Computed values

According to ωB97M-V//ωB97X-D3(BJ), gaseous PEt2 (name: diethylphosphorus) has a change in cation energy upon geometry optimization from the neutral structure of -0.50 eV and an anion relaxation energy (E$_{relaxed}$ − E$_{neutral}$ geometry) of -0.11 eV.

At the r2SCAN+rVV10 level, the reaction Si-O + NH3 → Si-NH2 + H-O of one molecule with one Si-O bond in organosilica glass (SiCOH) with Si:CH3 = 3:2 (model composition Si$_{27}$C$_{18}$O$_{45}$H$_{54}$) (at one 1.63 Å bond selected for a low product energy, attacked Si coordinated by 3 O and 1 C, leaving O by 2 Si, Si–O–Si angle 138°) (remark: the glass is a bond-switching model; rough, as the saddle's unstable mode wasn't resolved) shows a change in zero-point energy from the isolated gas molecule and empty glass to the transition state of 0.07 eV.